cubic Rh2PdS4 (No. 227) by r2SCAN meta-GGA -> colour CIELAB (L*) 72, colour CIELAB (a*) 6, colour CIELAB (b*) -4, colour CIELAB (C*) 7
monoclinic YbTl3S3 (No. 11) by r²SCAN+rVV10 -> electrons per atom (filled shells, Tl 6s) 1.7, band centre from the valence band top (filled shells, Tl 6s) -4.15 eV, electrons per atom (filled shells, Tl 6p) 1.0, electrons per atom (filled shells, Yb 5d) 2.0, electrons per atom (filled shells, Yb 4f) 13.3, band centre from the valence band top (filled shells, Yb 4f) -1.59 eV
tetragonal ordered Hf1.5Zr0.5Ag (No. 99) by r2SCAN meta-GGA -> wavelength (dip in reflectance) 600 nm, reflectance (dip in reflectance) 51 %
monoclinic Au5Ni2La4 (No. 10) by r2SCAN meta-GGA -> electrons per atom (filled shells, La 5d) 2.2, band centre from the Fermi level (filled shells, La 5d) -2.70 eV, electrons per atom (filled shells, La 4f) 0.2, band centre from the Fermi level (filled shells, La 4f) -2.35 eV, electrons per atom (filled shells, Ni 3d) 8.9, band centre from the Fermi level (filled shells, Ni 3d) -1.69 eV
rhombohedral AgPt2Rh (No. 166) by r2SCAN meta-GGA -> states at Fermi level with spin-orbit coupling 0.98 per eV per atom
monoclinic PtTe2S6 (No. 12) by r²SCAN+rVV10 -> bulk over shear modulus 2.61, longitudinal sound speed 2.87 km/s, transverse sound speed 1.44 km/s, mean sound speed 1.62 km/s, Debye temperature 167 K, minimum lattice thermal conductivity 0.39 W/(m K)
orthorhombic Y2Se2S (No. 71) by r²SCAN+SOC -> valence spin splitting 0.00 meV, valence spin splitting coefficient α 0.00 eV Å, conduction spin splitting 0.00 meV, conduction spin splitting coefficient α 0.00 eV Å
hexagonal Zn3PdHf2 (No. 191) by r2SCAN meta-GGA -> interband ε2 (3 eV) 11, interband ε2 (5 eV) 9.6
trigonal ordered Ba1.5Ca0.5GeO3 (No. 164) by r2SCAN meta-GGA -> electron effective mass 1.10 electron masses
CeIrGe3 (I4mm) by r2SCAN meta-GGA -> states at the Fermi level 0.28 per eV per atom
cubic AuCaBaSb (No. 216) by r²SCAN+rVV10 -> nearest neighbours (Ba–Au) 3.40 Å, nearest neighbours (Ba–Sb) 3.40 Å, nearest neighbours (Ca–Au) 3.40 Å
Ca2PdZn7 (P-4m2) by r2SCAN meta-GGA -> resistivity times mean free path along worst axis 25.5 ×10⁻¹⁶ Ω m²